DFT results

Within TASK, indium interstitial near the heterointerface of an amorphous HfO2 film on amorphous In3GaZn2O8 (2.3 Å into the amorphous In3GaZn2O8 from interface 1, bonded to 5 O at charge +3, bonded to 1 In + 4 O at charge +1) (remark: one site in one model; shallow levels aren't counted; includes a wider rearrangement of the stack) is found to have a stable charge state at the VBM of amorphous In3GaZn2O8 of 3 e and a q(EF = E_CBM), a-In3GaZn2O8 of 1 e.